We ran r2SCAN ΔSCF on r2SCAN+rVV10 geometries on a C atom (in C4HF5; bonded to 2 F and C) of reacted hexafluorobutadiene (split into C4HF5 (with H from the slab, on N) and F (with no bond to the surface)) on NH₂/NH₃-terminated AlN(0001) (3:1, one adsorbate on each top Al atom) (areal coverage of 1.00 per square nanometer) (remark: not checked against measurements; the slab has an unscreened polarization field; other products may be lower) and found that its core-level C 1s binding-energy shift (relative to C bonded to 2 F and C in gaseous C4F6) is -2.80 eV, its initial-state part of the C 1s shift (relative to C bonded to 2 F and C in gaseous C4F6) is -1.74 eV and its final-state (screening) part of the C 1s shift (relative to C bonded to 2 F and C in gaseous C4F6) is -1.06 eV.
When a C atom (in C2H5; bonded to 3 H and C; one of 2 alike) of reacted AlEt3 (split into C2H5Al (on Co and Si) and 2 × C2H5 (on Si)) on bare CoSi2(111), ending in a Si-Co-Si trilayer (coverage 0.91 per nm²) is calculated with r2SCAN ΔSCF on r2SCAN+rVV10 geometries (remark: not checked against measurements; other products may be lower), the core-level C 1s binding-energy shift (relative to C bonded to 3 H and C in gaseous AlEt3, after adding the adsorbate-free surface's work function) is -0.91 eV, the initial-state part of the C 1s shift (relative to C bonded to 3 H and C in gaseous AlEt3, after adding the adsorbate-free surface's work function) is 1.05 eV and the final-state (screening) part of the C 1s shift (relative to C bonded to 3 H and C in gaseous AlEt3, after adding the adsorbate-free surface's work function) is -1.96 eV.